DFT results

formula	space group	functional	result
MgPbP2	I-42d	GAM	average volume per atom 26.9 A^3/atom
CoNi3Cu2	P3m1	PBEsol	heat of formation 0.01 eV/atom